Simulation summary

Within PW91, InGaB2N4 [I-4, #82] (remark: doubtful: it includes the strain energy of another functional's geometry) is found to have a formation energy of -0.62 eV per atom.

CaMg2As2 [P-3m1, #164] was studied in PBEsol+D3(BJ), where its electron effective mass equals 0.34 electron masses.